First-principles data

crystal  case  method  remark  energy relative to 0.875 perovskite CaTiO3 + 0.125 perovskite LaAlO3 [meV per formula unit]
perovskite cell of 8 CaTiO<sub>3</sub> units with co-substitution of 1 Ca by La and 1 Ti by Al  single SQS, relaxed to zero stress  PBEsol  not checked against measurements  25.4